First-principles data

Ta3VCo2 (Fmm2), +1.5% uniaxial strain along [001] / DFT-r2SCAN / volume: 14.7 Å³/atom
CdAuF5 (P-1), on the lattice of CaAuF5 / DFT-PBEsol / bulk modulus: 18 GPa
CO2-III (Cmce), at 4 GPa / DD-r2SCANH / calculated band gap: 11.68 eV
CSe2 (P42/mnm), at 4 GPa, started as P42/mnm / rVV10 / volume: 23.2 Å³/atom
HfCrRuAl (F-43m), +1.6% biaxial strain in the (111) plane / DFT-r2SCAN / lattice constant a: 6.329 Å / density: 9.397 g/cm³ / mean distance to the nearest neighbour: 2.691 Å / shortest distance from Ru to its first shell of neighbours: 2.682 Å / longest distance from Ru to its first shell of neighbours: 2.760 Å / strain normal to the (111) plane: -0.783 %
Al3B3Sb4As2 (P3m1) / DFT-HSE06 / volume: 21.6 Å³/atom
NbMo4Co (F-43m), on the lattice of NbFe4Co / DFT-r2SCAN / Poisson's ratio (Hill average): 0.396 / longitudinal speed of sound in a polycrystal: 7.608 km/s / transverse speed of sound in a polycrystal: 3.156 km/s / elastic Debye temperature: 456.9 K
MgPd5Al4 (P4/mmm) / DFT-PBEsol / elastic constant C33: 168.3 GPa / elastic constant C44: 78.71 GPa / Poisson's ratio (Hill average): 0.354 / longitudinal speed of sound in a polycrystal: 5.227 km/s / transverse speed of sound in a polycrystal: 2.487 km/s / elastic Debye temperature: 342.0 K